{"compound": "SiH3(NMe2) adsorbed on α-cristobalite SiO2(101) with 4.9 single silanols per nm²", "system": "not dissociated, surface concentration 0.61E14 cm-2", "method": "RPBE-D3//r2SCAN+rVV10", "remark": "the same calculation in r2SCAN+rVV10 missed its lab check", "binding energy to the surface (negative if bound) [eV]": -0.71}
{"compound": "the reaction BH3* → BH2* + H* on Mo(110) precovered with 2.9 (CH3)3CN per nm²", "system": "1.75 nm² cell", "method": "r2SCAN+rVV10//rev-vdW-DF2", "remark": "the same calculation in rev-vdW-DF2 missed its lab check on clean surfaces' barriers; the barrier may be too high, as the path starts above the reactants' lowest state; the clean surface's cell may differ in width", "ΔE_TS relative to the clean surface (gas-phase reference for both) [eV]": 0.16}